PtSSe [P-3m1] by r2SCAN+D3(BJ) -> V/N 19.8 Å³/atom